Simulation summary

* Co3Pt4Cu (P4/mmm, #123): GGA-PBEsol density of states within about 0.2 eV of the Fermi level 0.966 states/eV per atom, spin polarisation near the Fermi level -55.90 %, shear modulus (Hill average) 111.2 GPa, Young's modulus (Hill average) 289.7 GPa, elastic constant C11 444.7 GPa, elastic constant C12 118.4 GPa